DFT results

Calculations on a Ga atom (bonded to 4 O at 1.78 to 1.89 Å) in amorphous InGaZnO₄ generated with a cooling rate of 270 K/ps (pristine structure from quench run 1) with HSE06 on r2SCAN geometries (remark: such values missed their lab check; a learned potential made the glass) yield a ⁷¹Ga NMR quadrupolar coupling parameter C_Q of -20.2 MHz.